| Crystal | Space group | Case | Theory | Remark | Result | experiment |
|---|---|---|---|---|---|---|
| (001)-oriented Ag2HgGeS4 surface | #121 | half a layer of Ag termination above 2 S, from the bulk band edges | HSE06 hybrid DFT | - | VBM depth below vacuum 5.66 eV | - |
| (001)-oriented Ba4Mg(CN2)4F2 surface | #14 | BaN2 termination above C | r2SCAN meta-GGA | - | occupied surface-state level above the bulk VBM 0.30 eV; unoccupied surface-state position below the conduction band edge 0.56 eV; mean in-plane tensile surface stress 0.1 N/m | - |
| Ca2SnO4 | Pbam | (110) surface, ending in Ca over O, from the bulk band edges | r2SCAN meta-GGA | - | VBM depth below vacuum 4.74 eV | - |
| Sr2CaWO6 | #14 | H interstitial (H_i) | r²SCAN with HSE06 band edges | further charges may be stable | zero-phonon transition energy for hole capture by the q = 0 defect 3.79 eV; structural relaxation energy after a defect of charge 0 captures a hole 0.99 eV; mean phonon energy E_ph for capture of a hole by the 0 charge state 78 meV; lower-bound Huang-Rhys factor for capture of a hole by the defect with charge 0 12.7; classical barrier ΔE_b for non-radiative hole capture in the 0 charge state 1.97 eV; PL band maximum ħω_max for radiative capture of a VBM hole in charge state 0 2.80 eV | - |
| α-Ge | - | Sb substitutional (SbGe) | r²SCAN with HSE06 band edges | further charges may be stable | (+/0) thermodynamic transition level above the valence band edge 0.76 eV; (+/0) thermodynamic transition level below the conduction band edge 0.00 eV | Ge (diamond, Fd-3m): defect level below the conduction band 0.01 eV (for Sb, shallow donor) |
| Sr4MgFe3O12 | #229 | - | r2SCAN meta-GGA | - | ΔH_f -2.34 eV/atom | - |
| BiRuSe | #14 | Cl on the Se site (ClSe) | HSE06 hybrid DFT | further charges may be stable | (+/0) thermodynamic transition level above the valence band edge 0.82 eV; (+/0) thermodynamic transition level below the conduction band edge 0.13 eV | - |
| Na2Ga2GeO6 | C2/m | O vacancy, site 8j at 0.22 0.16 0.69 | HSE06 hybrid DFT | further charges may be stable | (2+/+) thermodynamic transition level above the valence band edge 3.07 eV; (2+/+) thermodynamic transition level below the conduction band edge 2.08 eV; (+/0) thermodynamic transition level above the valence band edge 3.22 eV; (+/0) thermodynamic transition level below the conduction band edge 1.93 eV | - |
| Zr3RuO | Cmcm | (010) surface, ending in half a plane of O over Zr | r2SCAN meta-GGA | - | surface energy per unit area 1.43 J/m2 | - |
| hexagonal Dy2O3 | - | O self-interstitial (O_i) | r²SCAN with HSE06 band edges | 4f levels left out | (0/2-) thermodynamic transition level above the valence band edge 2.50 eV; (0/2-) thermodynamic transition level below the conduction band edge 3.25 eV | - |
| EuRhGe3 | I4mm | (001) surface, ending in Eu over Ge | r2SCAN meta-GGA | - | E_vac − E_F 2.60 eV | - |
| 2H-AlN | - | Ga–S complex (GaAl–SN) | r2SCAN meta-GGA | - | E_rel (lowest found at r = 3.08 Å, q = +1, zero at the nearest pair) 0.12 eV; E_rel (lowest found at r = 3.64 Å, q = +1, zero at the nearest pair) 0.14 eV; E_rel (lowest found at r = 4.37 Å, q = +1, zero at the nearest pair) 0.15 eV | - |
| La8GeSe3S4 | R-3m | (10-11) surface, ending in 4 La over GeSeS2 | r²SCAN+rVV10 | - | E_vac − E_F 3.36 eV | - |
| (10-10)-oriented Sr3Ga3Ge2NbO14 surface | #150 | O termination above Sr | r2SCAN meta-GGA | - | occupied surface-state level above the bulk VBM 1.02 eV; mean in-plane tensile surface stress -0.7 N/m | - |
| GdAl2Si2 | P-3m1 | (0001) surface, ending in Al over Si | r2SCAN meta-GGA | - | mean in-plane tensile surface stress 1.5 N/m | - |
| (011)-oriented BaNd2NiO5 surface | #71 | half a layer of Ba termination above O, from the bulk band edges | r²SCAN+U | 4f levels left out | electron affinity (EA) 0.50 eV | - |